At the DFT-PBEsol level, the (1 0 1) Ga$_2$TaLi surface (space group #123) shows a surface energy of 1.56 J/m².
According to r2SCAN+rVV10, NaCl-type calcium telluride has a shear modulus of 27 GPa and a Young's modulus of 67 GPa.
At the DFT (r2SCAN) level, ZnEr$_2$Se$_4$ (space group #166) shows a formation energy of -1.77 eV per atom.
At the hybrid DFT (HSE06) level, ordered Rb$_{0.5}$K$_{0.5}$UO$_3$ (space group #225) shows a theoretical least direct gap of 3.77 eV.